AuS2Br (space group C2221) by SCAN+rVV10 -> mean electron effective mass 0.37 electron masses
BaBr6Te (space group C2/m, monoclinic) by WC -> formation energy -1.36 eV per atom
CuNiPd4Sn2 (space group Pmmm, orthorhombic), [010]–[001] shear strain: +1.5% by optB88-vdW -> density of states within about 0.2 eV of the Fermi level 0.411 states/eV per atom
HfMo2N4V (space group P3m1, trigonal) by PET-MAD-S 1.6 (machine-learned potential) (remark: without LO-TO splitting) -> highest zone-center phonon frequency 558 cm⁻¹